Computed values

Task: estimate the rev-vdW-DF2 result for the band of the N-C stretch of CH3 bonded to N (mixed with the N-C stretch of CH2 bonded to C and N; the higher in wavenumber of 2 such; one mode per cell) at the reacting site after the step O-H* + Hf(NEtMe)4 → O-Hf(NEtMe)3* + HNEtMe on OH-terminated α-cristobalite SiO2(101) with 4.9 single Si-OH groups per nm² (cell area 1.6 nm²) (remark: not checked against measurements; the product may have lower forms).
Answer: per-cell infrared absorption intensity for light polarized normal to the surface 12 km/mol